Simulation summary

According to r2SCAN+U, NaCa2GdFe4Ti8O24 in Pmm2 has a bulk modulus K of 191 GPa.

At the r2SCAN+rVV10 level, Sb₈O₈BrCl₃F₄ in P1 shows a bulk modulus K of 24 GPa.

At the r²SCAN level, Pt₁₆Sn₁₆S₁₅ in P1 shows a bulk modulus K of 117 GPa.

At the GGA-PBEsol level, Zr₂H₃Se in P3̄m1 shows a bulk modulus K of 58 GPa.

According to r²SCAN, Ba4AlNbO8 in Cmmm has a bulk modulus K of 110 GPa.

According to r²SCAN, Nb₅C₄N in R3m has a bulk modulus K of 312 GPa.

At the r²SCAN level, YSiHBrF₃ in P2/m shows a bulk modulus K of 17 GPa.

According to r²SCAN, DyNiGa4 in Cmcm has a bulk modulus K of 100 GPa.

At the r2SCAN+rVV10 level, Mg₂PbBi₂ in P3̄m1 shows a bulk modulus K of 43 GPa.

At the r2SCAN+U level, PtTiO₄ in I4₁md shows a bulk modulus K of 247 GPa.

At the r²SCAN level, CaMgZn₄Al₄Ge₄ in P3̄m1 shows a bulk modulus K of 65 GPa.

At the r2SCAN+D4 level, Hf₅N₄ in P3̄m1 shows a bulk modulus K of 247 GPa.